Q: What does r2SCAN+rVV10 with HSE06 band edges give for an AlF3(01-12)/KAlF4(001) stack?
A: The VBM of the film relative to the substrate is -5.68 eV and the CBM of the film relative to the substrate is -4.63 eV.

Q: What does DFT (r2SCAN) give for the interface between Hf and Ge(110)?
A: The interfacial energy is -0.953 J/m^2.

Task: estimate the r2SCAN with HSE06 band edges result for the interface between AuGa2 and InAs(110) (remark: this method failed a lab check: a barrier's change between two contacts on one III–V crystal; this method failed a lab check: a barrier's change between two nitrides or other such compounds on Si or Ge).
Answer: Schottky barrier to the conduction band -0.344 eV and Schottky barrier to the valence band 0.593 eV

Q: What does r2SCAN+rVV10 give for HgF2(110) covered by Co2FeSi(110)?
A: The smallest cross-interface atomic separation is 1.70 Å and the interface dipole Δ is -0.535 eV.

Q: What does r2SCAN+rVV10 with HSE06 band edges give for Cmcm CaSO4(100) on P63mc CdS(10-10), fit 2?
A: The VBM of the film relative to the substrate is -2.42 eV and the CBM of the film relative to the substrate is 3.60 eV.

Task: estimate the r2SCAN+rVV10 with HSE06 band edges result for Fd-3m ZnRh2O4(111) on P-3m1 Ba3MgNb2O9(0001).
Answer: VBM of the film relative to the substrate 1.51 eV and CBM of the film relative to the substrate 0.183 eV

Q: What does DFT (r2SCAN) give for HfPt on top of Al2O3 (remark: a learned potential made the glass)?
A: The work function of the metal surface exposed by separating the interface is 3.69 eV and the unrelaxed work of separation is 3.29 J/m^2.

Q: What does r2SCAN+rVV10 with HSE06 band edges give for F-43m AlSb(110) on P-4m2 CdZnTe2(112) [zincblende (110)]?
A: The VBM of the film relative to the substrate is 0.297 eV and the CBM of the film relative to the substrate is 0.322 eV.